Calculated properties

* rhombohedral La2RuSi (R3m, No. 160), neutral B in an interstitial position (B_i), 28 atoms/cell: rev-vdW-DF2 (remark: doubtful: the average over energy may be far from the value at the Fermi level itself, and can even change the other way) DOS within ~0.4 eV of EF 0.959 states/eV per atom
* tetragonal Pd2CuSn (P4/mmm, No. 123), neutral missing Cu atom (VCu), 32 atoms/cell: HSE06 hybrid DFT DOS within ~0.4 eV of EF 0.278 states/eV per atom
* Ba2ScZrO6 (Fm-3m): r2SCAN+rVV10 DOS within ~0.4 eV of EF 0.706 states/eV per atom
* Pt2Se3Te (C2/m): rev-vdW-DF2 DOS within ~0.4 eV of EF 0.336 states/eV per atom
* BiRu3O6 (R3), neutral H interstitial, 30-atom cell: HISS DOS within ~0.4 eV of EF 0.353 states/eV per atom
* rhombohedral As3Se2 (R-3m, No. 166): r2SCAN+D3(BJ) DOS within ~0.4 eV of EF 0.404 states/eV per atom
* cubic Hf4Co7Ge6 (Im-3m, No. 229), Cd-for-Ge substitution (CdGe), Cd doping level: 8.33%: DFT (PBEsol) DOS within ~0.4 eV of EF 0.454 states/eV per atom
* tetragonal V5Ga2Si (I4/mcm, No. 140), Al-for-Ga substitution (Al_Ga), Al doping level: 25%: r2SCAN meta-GGA DOS within ~0.4 eV of EF 0.560 states/eV per atom